Simulation summary

MnTiF6 (Fm-3m), -1% axial strain in the [111] direction
functional: LAK
net magnetic moment: 0.6 μB/atom

CsReCl6 (R-3)
functional: r2SCAN+D3(BJ)-ATM
net magnetic moment: 0.2 μB/atom

Pt2Co3 (R-3m)
functional: MS1
net magnetic moment: 1.2 μB/atom

MnNi2SnN (P4/mmm)
functional: MS0
net magnetic moment: 0.5 μB/atom

LuCoPO (P4/nmm), +0.75% biaxial strain parallel to (001)
functional: LDA
net magnetic moment: 0.1 μB/atom

Cu3Co (Pm-3m)
functional: r²SCAN
net magnetic moment: 0.4 μB/atom

CeLiGe (P63/mmc)
functional: HSE06
net magnetic moment: 0.3 μB/atom

V6GeSn5 (P3m1)
functional: HSE06
remark: doubtful
net magnetic moment: 0.1 μB/atom

CrAu2Pd (P4/mmm)
functional: GGA-PBEsol
net magnetic moment: 1.0 μB/atom

AgMnAlTe3 (P1)
functional: r²SCAN
net magnetic moment: 0.0 μB/atom

AgMn2InTe4 (I-42m), +0.75% biaxial strain parallel to (001)
functional: HSE06
net magnetic moment: 0.0 μB/atom

VZn3 (P63/mmc)
functional: TM
net magnetic moment: 0.3 μB/atom